Calculated properties

1. YTiNO2 in I212121: mBJ theoretical energy gap 2.2 eV
2. Pt2IrAg in Pmmm: DFT (PBEsol) theoretical energy gap 0.0 eV
3. Li$_{2}$Cd$_{2}$PSb in R3m: AM05 theoretical energy gap 0.0 eV
4. cristobalite-type boron arsenate in I$\bar{4}$: GW (G₀W₀@r2SCAN) theoretical energy gap 8.0 eV